Computed values

crystal	symmetry	functional	imaginary part of the dielectric constant due to interband transitions at 0.5 eV	imaginary part of the dielectric constant due to interband transitions at 0.75 eV	imaginary part of the dielectric constant due to interband transitions at 1 eV	imaginary part of the dielectric constant due to interband transitions at 1.25 eV	imaginary part of the dielectric constant due to interband transitions at 1.5 eV	imaginary part of the dielectric constant due to interband transitions at 2 eV
YAuAl	P-6m2	DFT (r2SCAN)	38	56	46	18	14	15